Relaxed structures from a DFT study of the reaction CH3* → CH3(g) (desorption of a radical) at a surface Al atom on otherwise clean AlSb(110)

They can include metastable forms and reference structures, such as a clean host or a free molecule. Learned potentials proposed many of the starting structures, and made any amorphous part.

A slab (Al30CH15Sb30, net moment 1 μB), relaxed in r2SCAN+rVV10 with the first 24 atoms held:
76
Lattice="13.0637 0 0 0 12.3166 0 0 0 25" pbc="T T F"
H 2.177 3.626 6
H 6.532 3.626 6
H 10.886 3.626 6
H 2.177 9.784 6
H 6.532 9.784 6
H 10.886 9.784 6
H 0 0.912 6.114
H 4.355 0.912 6.114
H 8.709 0.912 6.114
H 0 7.071 6.114
H 4.355 7.071 6.114
H 8.709 7.071 6.114
Al 0 0 7.404
Al 4.355 0 7.404
Al 8.709 0 7.404
Sb 2.177 4.619 7.404
Sb 6.532 4.619 7.404
Sb 10.886 4.619 7.404
Al 0 6.158 7.404
Al 4.355 6.158 7.404
Al 8.709 6.158 7.404
Sb 2.177 10.777 7.404
Sb 6.532 10.777 7.404
Sb 10.886 10.777 7.404
Al 2.18 3.006 9.55
Al 6.533 2.989 9.527
Al 2.179 9.158 9.548
Al 10.89 9.162 9.547
Sb 0.005 1.466 9.603
Sb 4.352 1.46 9.608
Sb 8.712 1.458 9.609
Al 10.888 3.002 9.551
Sb 0 7.622 9.609
Sb 4.352 7.615 9.619
Sb 8.707 7.632 9.599
Al 6.522 9.162 9.552
Sb 6.53 4.542 11.703
Al 8.716 6.079 11.742
Sb 10.895 10.688 11.749
Sb 2.175 4.523 11.757
Sb 10.89 4.529 11.758
Al 0.006 6.081 11.766
Al 4.342 6.075 11.786
Sb 2.175 10.666 11.762
Sb 6.523 10.669 11.772
Al 0.006 12.239 11.753
Al 4.346 12.223 11.757
Al 8.703 12.22 11.758
Sb 0.004 1.503 13.909
Sb 4.318 1.488 13.919
Sb 8.711 1.49 13.921
Al 6.51 2.995 13.893
Sb 0.016 7.631 13.949
Sb 8.723 7.695 13.881
Al 10.885 3.044 14.006
Al 2.165 3.086 14.032
Sb 4.36 7.562 13.985
Al 2.212 9.176 14.017
Al 6.485 9.179 14.032
Al 10.923 9.214 14.001
Al 0.019 5.587 15.629
Al 8.857 5.681 15.553
Al -0.001 11.781 15.567
Al 4.349 11.764 15.581
Al 8.706 11.76 15.573
Sb 6.45 4.706 15.928
Al 4.103 6.117 16.265
Sb 2.151 4.296 16.392
Sb 10.902 4.299 16.391
Sb 2.168 10.503 16.354
Sb 6.531 10.503 16.368
Sb 10.891 10.502 16.355
C 4.273 7.187 17.892
H 5.167 7.815 17.882
H 3.407 7.844 18.016
H 4.324 6.537 18.77
